DFT results

amorphous InGaZnO4, O atom (bonded to 1 In and 2 Ga; 2.78 Å from the defect) at an O vacancy holding one H (charge -1; as H on metal; the missing O was bonded to 3 In and 1 Zn; nearest metals Zn at 1.7 Å, In at 2.0 Å, In at 2.3 Å, In at 2.3 Å and Zn at 3.0 Å) by HSE06 on r2SCAN geometries (remark: such values missed their lab check; a learned potential made the glass; it may ionize in a larger cell; metals trap two of the electrons, and in HSE06 such forms are almost never as stable as charge +1) → ¹⁷O quadrupolar coupling constant C_Q 4.22 MHz